r²SCAN run on rhombohedral CaNbO₃(112̄0) (R3c, rhombohedral), 11.1 Å thick film finished: γ_surf = 1.31 J m-2
PET-OMat-S (machine-learned potential) run on Sc8CuC4 (P-1), Hf substituting for Sc (site 1 of 2), 1 in 16 finished: ΔE_sub = -0.22 eV